Computed values

When Sc₅Te₂ [Cmcm] is calculated with r2SCAN, the atomic volume is 23.1 A^3/atom. We ran r2SCAN on Y4AsP2Se [P2/m] and found that its atomic volume is 23.6 A^3/atom.